We ran DD-r²SCANH with spin-orbit coupling on yttrium oxytelluride in I4/mmm and found that its DD-r2SCANH minimum direct gap minus fundamental gap is 1.17 eV. We ran DD-r²SCANH with spin-orbit coupling on KAlSiTe4 in I222 and found that its DD-r2SCANH minimum direct gap minus fundamental gap is 0.00 eV. We ran DD-r²SCANH with spin-orbit coupling on Ag3AuS2 in I4_132 and found that its DD-r2SCANH minimum direct gap minus fundamental gap is 0.00 eV. We ran DD-r²SCANH with spin-orbit coupling on NaBaIrH6 in F-43m and found that its DD-r2SCANH minimum direct gap minus fundamental gap is 0.09 eV. We ran DD-r²SCANH with spin-orbit coupling on pyrochlore lutetium stannate and found that its DD-r2SCANH minimum direct gap minus fundamental gap is 0.00 eV. We ran DD-r²SCANH with spin-orbit coupling on NbSF3 in Imm2 and found that its DD-r2SCANH minimum direct gap minus fundamental gap is 0.02 eV. We ran DD-r²SCANH with spin-orbit coupling on SrTi2SnO6 in R3m and found that its DD-r2SCANH minimum direct gap minus fundamental gap is 0.19 eV. We ran DD-r²SCANH with spin-orbit coupling on Hg3(BO3)2 in R-3c and found that its DD-r2SCANH minimum direct gap minus fundamental gap is 0.11 eV. When rubidium triborate in C2/c is calculated with DD-r²SCANH with spin-orbit coupling, the DD-r2SCANH minimum direct gap minus fundamental gap is 0.00 eV. When ordered KBr0.5Cl2.5 in P2_1/m is calculated with DD-r²SCANH with spin-orbit coupling, the DD-r2SCANH minimum direct gap minus fundamental gap is 0.00 eV. We ran DD-r²SCANH with spin-orbit coupling on LaTeCl in Pnma and found that its DD-r2SCANH minimum direct gap minus fundamental gap is 0.00 eV. We ran DD-r²SCANH with spin-orbit coupling on CsIBr2 in R-3m and found that its DD-r2SCANH minimum direct gap minus fundamental gap is 0.29 eV. We ran DD-r²SCANH with spin-orbit coupling on baddeleyite-type niobium(V) oxynitride and found that its DD-r2SCANH minimum direct gap minus fundamental gap is 0.13 eV. We ran DD-r²SCANH with spin-orbit coupling on RbInSi2S6 in I4/mcm and found that its DD-r2SCANH minimum direct gap minus fundamental gap is 0.05 eV. We ran DD-r²SCANH with spin-orbit coupling on iodic anhydride in C2 and found that its DD-r2SCANH minimum direct gap minus fundamental gap is 0.06 eV. When Li2HgCl4 in I-42m is calculated with DD-r²SCANH with spin-orbit coupling, the DD-r2SCANH minimum direct gap minus fundamental gap is 0.00 eV.